Simulation summary

an adlayer of OH on Si-terminated ZrSi2(021) (axes c < a < b), 0.92 nm² cell / optB88-vdW//rev-vdW-DF2 (remark: not checked against measurements) / E$_{f}$ per adsorbate at 1.1 nm⁻² (average, referenced to H$_{2}$O(g) and H$_{2}$(g)) -1.50 eV / E$_{f}$ per adsorbate at 4.4 nm⁻² (average, referenced to H$_{2}$O(g) and H$_{2}$(g)) -1.31 eV
an adlayer of RuCp on Al-terminated RuAl(100), 1.07 nm² cell / optB88-vdW//rev-vdW-DF2 (remark: not checked against measurements; at best metastable in rev-vdW-DF2; a forced packing, past saturation) / mean formation energy per adsorbate at 4.7 per nm², against Ru(s), CH$_{4}$(g) and H$_{2}$(g) 5.74 eV
CH adlayer on the W(110) surface, A = 1.14 nm² / optB88-vdW//rev-vdW-DF2 / E$_{f}$ per adsorbate at 14.1 nm⁻² (average, referenced to CH$_{4}$(g) and H$_{2}$(g)) 0.99 eV
adlayer of atomic N on N-terminated ε-TaN(10-11), A = 1.12 nm² / RPBE//rev-vdW-DF2 (remark: not checked against measurements; the surface itself rearranges; lies above a mixture of thinner and denser layers in rev-vdW-DF2) / average formation energy per adsorbate at a coverage of 8.0 nm⁻², relative to gas-phase N$_{2}$ 0.20 eV / average formation energy per adsorbate at a coverage of 8.9 nm⁻², relative to gas-phase N$_{2}$ 0.33 eV
N adlayer on the Pt(111) surface, A = 1.29 nm² / r²SCAN+rVV10//rev-vdW-DF2 / average formation energy per adsorbate at a coverage of 0.8 nm⁻², relative to gas-phase N$_{2}$ -0.04 eV / average formation energy per adsorbate at a coverage of 2.3 nm⁻², relative to gas-phase N$_{2}$ 0.07 eV / average formation energy per adsorbate at a coverage of 4.7 nm⁻², relative to gas-phase N$_{2}$ 0.29 eV / average formation energy per adsorbate at a coverage of 5.4 nm⁻², relative to gas-phase N$_{2}$ 0.36 eV / average formation energy per adsorbate at a coverage of 7.0 nm⁻², relative to gas-phase N$_{2}$ 0.57 eV / average formation energy per adsorbate at a coverage of 9.3 nm⁻², relative to gas-phase N$_{2}$ 0.88 eV
an adlayer of Cp on Al-terminated Al3Ta(110), 1.4 nm² cell / RPBE//rev-vdW-DF2 (remark: not checked against measurements) / E$_{f}$ per adsorbate at 0.7 nm⁻² (average, referenced to CH$_{4}$(g) and H$_{2}$(g)) 6.17 eV / E$_{f}$ per adsorbate at 1.4 nm⁻² (average, referenced to CH$_{4}$(g) and H$_{2}$(g)) 6.22 eV / E$_{f}$ per adsorbate at 2.2 nm⁻² (average, referenced to CH$_{4}$(g) and H$_{2}$(g)) 6.32 eV / E$_{f}$ per adsorbate at 2.9 nm⁻² (average, referenced to CH$_{4}$(g) and H$_{2}$(g)) 6.62 eV / E$_{f}$ per adsorbate at 3.6 nm⁻² (average, referenced to CH$_{4}$(g) and H$_{2}$(g)) 6.80 eV / E$_{f}$ per adsorbate at 4.3 nm⁻² (average, referenced to CH$_{4}$(g) and H$_{2}$(g)) 7.06 eV
an adlayer of NH2 on Si-terminated PtSi(011) (axes b < a < c), 1.58 nm² cell / RPBE//rev-vdW-DF2 (remark: not checked against measurements; the surface itself rearranges; at best metastable in rev-vdW-DF2; may be far too high, as forms that rebuild the surface were set aside) / E$_{f}$ per adsorbate at 12.7 nm⁻² (average, referenced to NH$_{3}$(g) and H$_{2}$(g)) 0.36 eV / E$_{f}$ per adsorbate at 13.3 nm⁻² (average, referenced to NH$_{3}$(g) and H$_{2}$(g)) 0.61 eV
layer of adsorbed OH on silicon-terminated TiSi$_{2}$ (111) with the C54 structure (Strukturbericht), A = 1.36 nm² / r²SCAN+rVV10//rev-vdW-DF2 (remark: not checked against measurements; the surface itself rearranges; at best metastable in rev-vdW-DF2; may be far too high, as forms that rebuild the surface were set aside) / E$_{f}$ per adsorbate at 15.4 nm⁻² (average, referenced to H$_{2}$O(g) and H$_{2}$(g)) -1.17 eV / E$_{f}$ per adsorbate at 17.6 nm⁻² (average, referenced to H$_{2}$O(g) and H$_{2}$(g)) -1.09 eV